First-principles data

Sr2RuTaO6 (space group P4/mmm), +1.6% biaxial strain in the (001) plane by r2SCAN meta-GGA => computed E<sub>g</sub> 0.00 eV
scheelite-type HfSiO<sub>4</sub> by DFT-LDA => computed E<sub>g</sub> 4.71 eV; vs expt.: HfSiO4 (amorphous): band gap 6.0 eV
SrFCl (space group P4/nmm), same cell size and shape as BaFCl by DFT-LDA => computed E<sub>g</sub> 5.21 eV
NiMnO<sub>2</sub> (space group Fd-3m) by PW91 (remark: not the ground state) => computed E<sub>g</sub> 0.00 eV